Simulation summary

- wurtzite-derived Mg2SbN3: a switching path (energies and Berry phases in r2SCAN+rVV10) ideal switching field 29.7 MV/cm
- NbReO6 in I4mm: a switching path ideal switching field 5.5 MV/cm
- rhombohedral perovskite cesium germanium iodide: a switching path ideal switching field 1.4 MV/cm
- NaNb2O4Br3 in Cmm2: a switching path (energies and Berry phases in r2SCAN+rVV10) ideal switching field 4.7 MV/cm
- HoBi2O4I in P4/mmm: a symmetry test for polarity (on r2SCAN's structure) ideal switching field 0.0 MV/cm
- Ra2Nb2O7 in Cmc21: a switching path (energies and Berry phases in r2SCAN) ideal switching field 7.4 MV/cm
- ice VIII (water) in I41/amd: a switching path ideal switching field 0.0 MV/cm
- LuAgZnS3 in R3m: a switching path (energies and Berry phases in r2SCAN) ideal switching field 17.3 MV/cm